Q: What does r2SCAN+rVV10 give for the band of the bend of OH bonded to Si (mixed with the Si-O stretch of OH bonded to Si; motion of the slab's own bonds; the 3rd highest in wavenumber of 3 such; 2 modes per cell) at the reacting site before the step Zr-O-H* + HfCl4 → Zr-O-HfCl3* + HCl (earlier: ZrCl4 binds at O-H and loses Cl as HCl, then H2O replaces the grafted group's Cl with OH, releasing HCl (three times)) on alpha-cristobalite SiO2 (101) surface carrying 4.9 × 10¹⁴ single silanols/cm² (1.6 nm² cell) (remark: such values missed their lab check in r2SCAN+rVV10)?
A: The harmonic band position averaged over modes with intensities as weights is 885 1/cm.

Q: What does r2SCAN+rVV10 give for a gain peak (mostly the Si-H stretch of SiH bonded to three Si; the higher in wavenumber of 2 such) in the infrared difference spectrum (after less before, reacting groups only, field normal to the surface, 20 cm-1 line width) of the step Si-H* + CoCp2 → Si-C5H5* + CoH(C5H5) on (2×1)-reconstructed Si(100) surface with each dimer atom capped by a single H (1.2 nm² cell) (remark: the product may have lower forms)?
A: The harmonic frequency is 2198 1/cm.

Q: What does rev-vdW-DF2 give for the band of the bend of OH bonded to two Hf (the 3rd highest in wavenumber of 3 such; one mode per cell) at the reacting site before the step O-H* + SiMe3(NMe2) → O-SiMe3* + HNMe2 on amorphous HfO2 with 6.7 OH per nm² (1.2 nm² cell) (remark: such values missed their lab check in r2SCAN+rVV10; one small patch, and a learned potential made the glass)?
A: The harmonic frequency is 741 1/cm.

Q: What does r2SCAN+rVV10 give for a gain peak (mostly the O-H stretch of hydrogen-bonded OH bonded to Ga and In) in the infrared difference spectrum (after less before, reacting groups only, field normal to the surface, 20 cm-1 line width) of the step O-H* + O-MoO2Cl* → (O)2MoO2* + HCl (earlier: MoO2Cl2 binds at O-H and loses Cl as HCl) on a-InGaZnO4 terminated by OH at an areal density of 6.9 nm⁻² (1.2 nm² cell) (remark: such values missed their lab check in r2SCAN+rVV10; one small patch, and a learned potential made the glass; the product may have lower forms)?
A: The harmonic frequency is 3470 1/cm.

Q: What does r2SCAN+rVV10 give for the band of the bend of CH bonded to two C and Mo (mixed with the bend of CH bonded to two C and two Mo; C-C stretch of CH bonded to two C and Mo; the 4th highest in wavenumber of 6 such; one mode per cell) at the reacting site after the step aniline → NHPh* + H* (aniline dissociates at a bond to H) on pristine Mo(110) slab (1.1 nm² cell) (remark: such values missed their lab check in r2SCAN+rVV10; the product may have lower forms)?
A: The harmonic frequency is 928 1/cm.

Q: What does RPBE at r2SCAN's lattice give for P_{N}–P_{N} in GaN (charge 0, Cs symmetry, local vibrational mode: the 2nd highest of 4, in a phonon gap) (remark: its lab check passed, but had no case like this)?
A: The harmonic vibrational frequency is 478 1/cm.

Task: estimate the rev-vdW-DF2 result for the band of the symmetric Ru-N stretch of NH2 bonded to two Ru (one mode per cell) at the reacting site before the step NH2* → NH* + H* (earlier: NH2 is adsorbed alone) on pristine Ru(0001) slab (1.0 nm² cell) (remark: such values missed their lab check in r2SCAN+rVV10).
Answer: harmonic frequency 500 1/cm

Task: estimate the PBEsol result for the band of the bend of CH bonded to two C (mixed with the C-C stretch of CH bonded to two C; the 4th highest in wavenumber of 9 such; one mode per cell) at the reacting site after the step O-H* + SiPh(OMe)3 → O-SiPh(OMe)2* + MeOH on hydroxylated α-Al2O3(0001) surface with 15.3 bridging OH groups per nm² (1.4 nm² cell) (remark: such values missed their lab check in r2SCAN+rVV10; the product may have lower forms).
Answer: harmonic frequency 1064 1/cm